HSE gives GaAl3N3As (No. 6) (under uniaxial strain of +1.6% in the [100] direction) a V/N of 13 Å3/atom.
HSE predicts that Sc2GeTe (R3m) has a V/N of 24 Å3/atom.